DFT-PBE gives antifluorite potassium telluride (+2% biaxial strain in the (001) plane, other dimensions held) (remark: doubtful) a hole conductivity effective mass (directional harmonic mean) of 2.422 m_0.
HSE06@PBE gives TlBiS2 (R-3m) a calculated band gap of 0.60 eV. As measured, TlBiS2 (R-3m) has a band gap of 0.4 eV.